Simulation summary

According to r2SCAN, Ca4RhAu (P4/mmm, tetragonal) has an absorption of a small sphere in water (400 to 700 nm) of 31 μm²/μm³ and an absorption of a small sphere in water (700 to 1350 nm) of 4.9 μm²/μm³.
According to r2SCAN, K2IrTe3O12 (C2/m, monoclinic) has a hole mass (along c) of 1.2 m_e and a hole mass (along b) of 9.1 m_e.
According to r2SCAN, Sc3ZnAl3 (Imm2) has a field gradient Vzz (Zn) of 5.07 ×10²¹ V/m², a field gradient's asymmetry (Zn) of 0.09, a quadrupole coupling size (Zn) of 14.9 MHz and a highest NQR line (Zn) of 4.48 MHz.
At the r2SCAN level, Hf3Ru2Zn (P4/mmm) shows a quadrupole coupling size (Zn) of 8.87 MHz and a highest NQR line (Zn) of 2.66 MHz.
At the r2SCAN level, ScNiIrSi2 (I-4m2, tetragonal) shows an energy of formation of -0.91 eV per atom.
At the r2SCAN+U+rVV10 level, InVI4 (C2/m, monoclinic) shows a states at the Fermi level of 0.25 per eV per atom.
According to HSE06, Ag2PuCl6 (P2_1/c, monoclinic) has a calculated least direct gap of 1.46 eV.
At the r2SCAN+rVV10 shifted to the HSE06 gap level, Ca2GaGeP (P2_1/m, monoclinic) shows a calculated onset above band gap of 0.90 eV, an onset of direct absorption at 10 per μm of 1.34 eV, a direct absorption at 589 nm of 34 per μm and an efficiency of an ideal solar cell 0.5 μm thick by direct absorption of 3.3 %.
According to r2SCAN, YSc3Ga2 (Immm, orthorhombic) has a nearest neighbours (Ga–Ga) of 2.58 Å, a nearest neighbours (Sc–Ga) of 2.73 Å and a nearest neighbours (Y–Ga) of 3.09 Å.
According to r2SCAN, Nb6MoRh (I4/mmm, tetragonal) has a mean Bader basin volume (Nb) of 16.4 Å³, a mean Bader basin volume (Mo) of 18.5 Å³ and a mean Bader basin volume (Rh) of 20.1 Å³.
At the r2SCAN level, SrZn2In5 (Immm, orthorhombic) shows a states at the Fermi level per eV per atom of its element (Sr 4d) of 0.30, a states at the Fermi level per eV per atom of its element (Zn 3d) of 0.009, a states at the Fermi level per eV per atom of its element (In 5s) of 0.15 and a states at the Fermi level per eV per atom of its element (In 5p) of 0.27.
According to r2SCAN+U, NiAlW2O8 (P1) has an elastic constant (C44) of 86.5 GPa, an elastic constant (C55) of 121 GPa, an elastic constant (C66) of 104 GPa, an elastic constant (C14) of 6.2 GPa, an elastic constant (C15) of 14.1 GPa and an elastic constant (C16) of 11.4 GPa.
According to r2SCAN, SrMg2Ge (P4/nmm, tetragonal) has an interband ε2 (3 eV) of 10 and an interband ε2 (5 eV) of 4.3.
At the r2SCAN+U level, TbNi(SO4)(OH)3 (Pnma) shows a nearest neighbours (H–O) of 0.97 Å, a nearest neighbours (S–O) of 1.47 Å, a nearest neighbours (Ni–O) of 2.02 Å and a nearest neighbours (Tb–O) of 2.29 Å.
At the r2SCAN level, Gd3Al4CmO12 (Pm, monoclinic) shows a net moment of 0.00 μB per formula unit.
According to r2SCAN, HgPu2O2 (I4/mmm, tetragonal) has a colour CIELAB (L*) of 71, a colour CIELAB (a*) of 1, a colour CIELAB (b*) of 23 and a colour CIELAB (C*) of 23.
At the r2SCAN+rVV10 shifted to the HSE06 gap level, C18H20N4O4 (P1, triclinic) shows a refractive index at long wavelengths of 1.84, an electronic permittivity of 3.37, a refractive index at 589 nm of 1.96, a birefringence at long wavelengths of 0.445, a birefringence at 589 nm of 0.676 and an onset of direct absorption at 1 per μm of 3.10 eV.
At the r2SCAN+rVV10 level, C17H13Cl2NO4 (P-1, triclinic) shows a field gradient Vzz (N) of -8.34 ×10²¹ V/m², a field gradient's asymmetry (N) of 0.25, a quadrupole coupling size (N) of 4.12 MHz and a highest NQR line (N) of 3.35 MHz.
At the r2SCAN level, Fr3RhF7 (P4/mbm, tetragonal) shows a volume of 21.6 Å³ per atom.
At the r2SCAN level, Li2SnP6O18 (P1, triclinic) shows a nearest neighbours (P–O) of 1.45 Å, a nearest neighbours (Li–O) of 1.82 Å and a nearest neighbours (Sn–O) of 2.02 Å.
According to r2SCAN, titanium (P6_3/mmc, hexagonal) has a colour CIELAB (L*) of 78, a colour CIELAB (a*) of 1, a colour CIELAB (b*) of 0.00 and a colour CIELAB (C*) of 1.
According to r2SCAN, Ni5PtZn6 (Cmmm, orthorhombic) has a volume of 12.1 Å³ per atom.
According to r2SCAN, ScAuSn (P6_3mc, hexagonal) has a states at the Fermi level of 0.15 per eV per atom.
According to r2SCAN+rVV10, C38H34N6 (P-1, triclinic) has an electron density of states mass of 2.5 m_e, an effective density of conduction states at 300 K of 1e+20 per cm³, a distance to the next conduction band of 0.67 eV, a hole mass of 1.8 m_e, a hole density of states mass of 6.1 m_e and an effective density of valence states at 300 K of 3.7e+20 per cm³.